{"formula": "MgV2O2F8", "sg": "C2/m", "case": "biaxially strained by -2% in the (001) plane", "xc": "CAM-B3LYP", "calculated lowest direct band-gap energy E_dir [eV]": 8.859}
{"formula": "Ca3PbSn2O9", "sg": "P-3m1", "xc": "HSE06 hybrid DFT", "calculated lowest direct band-gap energy E_dir [eV]": 2.425}